[r2SCAN] Ta in Im-3m, Ge on Ta's site: relaxation volume in a 216-site supercell = -3.1 Å^3, distance from the point-defect atom to the closest tantalum atom = 2.87 Å, net atomic charge of the Ge defect atom from Bader analysis = -1.07 e
[r2SCAN] Ti₂N in No. 136, one C atom captured by the N monovacancy, C in 6-fold Ti coordination (remark: rough, from a coarse k-mesh): defect relaxation volume = 2.3 Å^3
[r2SCAN] Al₆Re in No. 63, Al(Re): relaxation volume in a 112-site supercell = 3.0 Å^3
[r2SCAN] β-Ga₂O₃, (C(O)–Si(Ga)) defect complex, most favourable atomic arrangement for each defect charge (remark: not checked against measurements): relaxation volume at charge -1, Fermi level at the top of the valence band = 3.8 Å^3, charge-state -1 relaxation volume, Fermi level pinned to the conduction band edge = -3.4 Å^3, slope of defect formation energy vs. (001) biaxial tensile strain, charge state -1, Fermi level at VBM = -81 meV/%, rate of change of formation energy with axial tensile strain, stress applied along [100] only, charge -1, electron chemical potential at the valence band maximum = -61 meV/%
[r2SCAN] wurtzite ZnO, N(O), most favourable atomic arrangement for each defect charge (remark: not checked against measurements): Ω_rel at q = 0 = 0.2 Å^3, formation energy sensitivity to equibiaxial tensile strain in the (001) plane for the defect with charge 0, ∂E_form/∂ε = 6 meV/%, lowest slope of formation energy vs. tensile strain among defect orientations, uniaxial stress along [100], charge 0 = -18 meV/%, strain derivative of the defect formation energy for uniaxial stress along [100] (tensile strain positive), charge state 0, maximum over defect orientations = 11 meV/%
[HSE06] wurtzite GaN, Ru(Ga), most favourable atomic arrangement for each defect charge (remark: the spin is unsure; not checked against measurements): relaxation volume at charge -1, Fermi level at the top of the valence band = 7.1 Å^3, charge-state -1 relaxation volume, Fermi level pinned to the conduction band edge = 1.0 Å^3, slope of defect formation energy vs. (001) biaxial tensile strain, charge state -1, Fermi level at VBM = -103 meV/%, strain derivative of the defect formation energy for uniaxial stress along [100] (tensile strain positive), charge state -1, E_F at the VBM, minimum over defect orientations = -40 meV/%, strain coefficient of the formation energy (tension positive) for uniaxial loading along [100] with free lateral relaxation, most positive over orientations, charge -1, Fermi level at E_V = -25 meV/%
[r2SCAN] 2H-AlN, S(N), most favourable atomic arrangement for each defect charge (remark: not checked against measurements): Ω_rel at q = 0 = 14.7 Å^3, formation energy sensitivity to equibiaxial tensile strain in the (001) plane for the defect with charge 0, ∂E_form/∂ε = -246 meV/%, lowest slope of formation energy vs. tensile strain among defect orientations, uniaxial stress along [100], charge 0 = -92 meV/%, strain derivative of the defect formation energy for uniaxial stress along [100] (tensile strain positive), charge state 0, maximum over defect orientations = -79 meV/%
[r2SCAN] B2 RuAl, Sn(Al) (remark: not checked against measurements): defect relaxation volume = 6.6 Å^3, slope of the defect formation energy versus biaxial strain in the (001) plane (tensile positive) = -97 meV/%, strain derivative of the defect formation energy under uniaxial tension along [100] = -33 meV/%